Within MACE-MPA-0 (machine-learned potential), hexagonal close-packed Ni (uniaxial strain ∥ [1-100]: -0.8%) (remark: without LO-TO splitting) is found to have a maximum zone-center phonon frequency (no LO-TO splitting) of 284 cm^-1.